DFT results

At the DFT-r2SCAN level, HfTi3N4(01-15) in #166 shows an electron work function of 2.9 eV.
At the DFT-r2SCAN level, K2Te2 (potassium ditelluride) in #194 shows a net magnetic moment μ of 0.0 μ_B/atom.
According to r²SCANh, InAsTe3 in P21/m has a net magnetic moment μ of 0.0 μ_B/atom.
According to r²SCAN+rVV10, Cs6OCl4(10-10) in #167 has a surface formation energy of 0.3 J m-2.
At the DFT-HSE06 level, AlHF2 in #15 shows a computed minimum direct band gap of 7.56 eV.
According to DFT-r2SCAN, MnPt8 in #139 has a density ρ of 19.69 g/cm^3, a ΔE vs. competing phases of -3 meV per atom, an energy of cohesion of 5.65 eV per atom and a D(E_F) of 0.87 per eV per atom.
According to r²SCAN+rVV10, As14Te13S8 in R-3 has a ΔH_f of 0.0 eV per atom.
According to rev-vdW-DF2, Zr7Mo16SiO64 in #12 has a ΔH_f of -2.4 eV per atom.
According to DFT-r2SCAN, V2FeSi(111) in #40 has a surface formation energy of 2.6 J m-2.
According to DFT-r2SCAN, Yb2Fe3O7 in #194 has an average volume per atom of 12 Å3/atom.
According to DFT-HSE06, TaMo2O6 in #136 has a Heyd–Scuseria–Ernzerhof (HSE06) bulk modulus B of 246 GPa, a HSE06 shear modulus G of 82 GPa and a HSE06 Young's modulus of 221 GPa.
At the DFT-r2SCAN level, Sc2Zr3Ge4(110) in #92 shows an electron work function of 4.1 eV.
According to DFT-HSE06, KY2AgS4 in #63 has a computed minimum direct band gap of 2.32 eV and a computed E_g (with SOC) of 2.20 eV.
According to r²SCAN+U+rVV10, B1 manganese(II) oxide has a computed minimum direct band gap of 2.69 eV.
At the DFT-r2SCAN level, Ga5As3Te3(010) in #25 shows a molecular CH4 adsorption energy (DFT, r2SCAN) of -0.09 eV.
According to QSGW with the vertex, In7AlAs8 in F-43m has a quasiparticle band gap from QSGW including vertex corrections of 0.81 eV.
At the r²SCAN+U level, La8HoCu7O24 in #221 shows a ΔH_f of -2.4 eV per atom.
At the DFT-r2SCAN level, SmNi2Sn2(211) in #129 (non-spin-polarized) shows a surface formation energy of 1.3 J m-2.
According to DFT-r2SCAN, Fe3NiSi in #198 has a mean formation energy of a set of vacancies of 1.62 eV.
According to DFT-r2SCAN, Mn5Si3-type Zr5Si3(10-12) has an electron work function of 3.8 eV.
According to r²SCAN+rVV10, In2BiSb(101) in #122 has a surface formation energy of 0.6 J m-2.
According to DFT-r2SCAN, NbPt8(411) in #139 has a surface formation energy of 2.0 J m-2.
At the DFT-r2SCAN level, ZrTi2Ge in P42/n (no spin) shows a density ρ of 5.89 g/cm^3, an energy of cohesion of 5.20 eV per atom and a D(E_F) of 1.058 per eV per atom.
According to DFT-r2SCAN, interstitial F in rock-salt InAs in Fm-3m (remark: with the framework broken) has a binding energy E_b of one inserted F atom of 2.95 eV.
According to DFT-r2SCAN, Au5ZnGa in #63 has a ΔH_f of -0.1 eV per atom.
At the DFT-r2SCAN level, Y5Pd2 in C2/c (remark: the magnetic order is undecided) shows a net magnetic moment μ of 0.0 μ_B/atom.
According to DFT-r2SCAN, zinc-blende SnGe has a minimum site-exchange energy of two unlike atoms of 0.16 eV.
According to DFT-HSE06, ZrCuSiAs-type LaZnAsO has an average volume per atom of 19 Å3/atom.
At the DFT-r2SCAN level, MgSc2O4 in #227 shows a density ρ of 3.54 g/cm^3, a ΔE vs. competing phases of 45 meV per atom and an energy of cohesion of 6.58 eV per atom.
At the r²SCAN+rVV10 level, La2MgAl3(11-23) in #166 shows an electron work function of 3.3 eV.
According to DFT-r2SCAN, Ni4GeSi3(012) in #11 (remark: on (012), next to Ni) has a r²SCAN barrier height E_b for dissociative chemisorption of gaseous H2 of 0.38 eV and a r2SCAN transition-state energy for H2 dissociation of 0.38 eV.
According to DFT-r2SCAN, Heusler Pd2MnGe in Fm-3m has a density ρ of 9.53 g/cm^3, a ΔE vs. competing phases of 63 meV per atom, an energy of cohesion of 4.25 eV per atom and a D(E_F) of 0.41 per eV per atom.